Calculated properties

Within r2SCAN+rVV10, one Kr atom in low-density amorphous SiO2 (remark: not checked against measurements; the glass is a bond-switching model) is found to have a median permeation barrier over 5 cells (highest point on the lowest-barrier path through the glass, relative to the free gas) of 0.12 eV, a permeation barrier height ΔE‡ + ΔZPE (highest point of the easiest path through the glass minus the free gas, median of 5 cells) of 0.14 eV, a median diffusion barrier over 5 cells (highest point on the lowest-barrier path through the glass, relative to the lowest-energy site) of 0.45 eV and a ZPE-corrected diffusion barrier (highest point on the lowest-barrier path through the glass, relative to the most stable site, median of 5 cells) of 0.46 eV.